Simulation summary

According to r2SCAN, RuOs₂B₆ (ruthenium osmium boride) (No. 59) has a formation energy per atom of -0.27 eV per atom. At the Meep, on r²SCAN with the gap of G0W0@r²SCAN level, 2H-GaSb (gap: G0W0, wavelength: 365, period: 100, width: 30, height: 150) shows a polarization extinction ratio (PER) of the wire grid at 365 nm of 51.9 dB and a transmittance of the wire-grid polariser at a wavelength of 365 nm of 54 %. At the r2SCAN level, CaY2S3 (P-3m1) shows a net magnetic moment μ of 0.00 μ_B/atom. According to r²SCAN+rVV10 with the gap of HSE06, with independent particles, 2H-MoTe₂ (No. 194) has a 365 nm k value of the film of 1.87 and a Re(ñ) of the film at 365 nm of 3.68. At the r2SCAN level, LaGa(BO₃)₂ (10-14) (No. 148) shows a surface energy per unit area of 0.69 J/m^2. At the HSE06+D3 level, B₆O₇N₅H₁₁ (No. 2) shows a computed bandgap energy of 6.26 eV. According to HSE06, AgCu₂Sc₃Se₆ (silver copper scandium selenide) (No. 12) has a computed bandgap energy of 1.66 eV. According to HSE06, WO₂ (tungsten oxide) (No. 225) has a largest atom-resolved magnetic moment of 1.11 Bohr magnetons, a saturation magnetization of 0.78 T and an energy gain of the FM state over the most stable alternative spin configuration of 4 meV per magnetic atom. According to r2SCAN, Nd₂NiPdO₅ (neodymium nickel palladium oxide) (No. 76) has a shear modulus of 64 GPa and a modulus of elasticity of 168 GPa. According to HSE06, Ba3(AsO4)2 (R-3m) has a computed bandgap energy of 6.28 eV. According to r²SCAN+rVV10, ordered Ga₀.₅Al₀.₅Te (No. 160) has a ρ of 4.75 g/cm^3, a decomposition energy ΔE_d (compound minus competing phases) of 2 meV atom⁻¹ and a cohesive energy per atom of 3.38 eV per atom. According to r²SCAN+rVV10, TlSbO₃ (0001) (No. 182) has an ionization potential of 5.56 eV. According to PBEsol, intermetallic Sc₂HfAu₆ (No. 139) has a resistivity of a square wire of width 8 nm at 300 K of 23.2 μΩ·cm. According to r²SCAN, from the optical spectrum, Cu₅NiGa₂S₈ (copper nickel gallium sulfide) (No. 111) has a ħω_p (Drude) of 2.16 eV. At the Boltzmann equation in PET-OMat, on a structure that the potential relaxed and DFT didn't level, LiFeO2 (I-42d) (temperature: 300) shows an off-diagonal fraction κ_OD/κ_L at 300 K (phonon Boltzmann transport, MLFF) of 1.24 %, a proportion of heat-carrying phonon scattering due to 4-phonon interactions at 300 K (Peierls-Boltzmann equation, machine-learning force field) of 5.3 %, a mean free path above which phonons carry half of the heat at 300 K (Boltzmann transport, machine-learned potential) of 41.6 nm, a 300 K lattice thermal conductivity (LTC) along a from the Peierls–Boltzmann equation using a machine-learned potential of 14.35 W m⁻¹ K⁻¹, a lattice thermal conductivity along the b axis at 300 K from the Boltzmann transport equation with a machine-learning potential of 14.35 W m⁻¹ K⁻¹ and a lattice contribution to the c-axis thermal conductivity at 300 K from Boltzmann transport theory with a machine learning potential (MLP) of 18.85 W m⁻¹ K⁻¹. According to r2SCAN, intermetallic MnCu₂ (No. 139) has a shear modulus of 42 GPa and a modulus of elasticity of 115 GPa.